Computed values

## Ta [Im-3m, cubic], S_Ta at the 1/2⟨111⟩ screw dislocation, slip vector 1/2⟨111⟩, line sense along ⟨111⟩, one defect per 8.5 Å of dislocation length
PBEsol results
distance from S to its nearest atom (in the bulk): 2.52 Å
Löwdin charge of S (in the bulk): -0.01 e

## Ge [Fd-3m], S on Ge's site at the 90° Shockley partial, Burgers vector 1/6⟨112⟩, line along ⟨110⟩, glide plane (111), core structure: glide set, with the double-period reconstruction, one defect per 16.1 Å of line
r²SCAN results
distance from S to its nearest atom (in the bulk, charge +1): 2.54 Å
Löwdin charge of S (in the bulk, charge +1): -0.09 e
Hirshfeld moment of S (in the bulk, charge +1): 0.06 μB